DFT results

Nb2ZrCN2 (I4/mmm) by MACE-MPA-0 (machine-learned potential) -> G_VRH 58.88 GPa, polycrystalline Young's modulus (Hill) 165.5 GPa, C11 445.5 GPa, C12 270.3 GPa, C13 159.0 GPa, C33 552.7 GPa
ordered Hf2Ge0.5Si0.5 (I422) by LDA -> heat of formation -0.8 eV per atom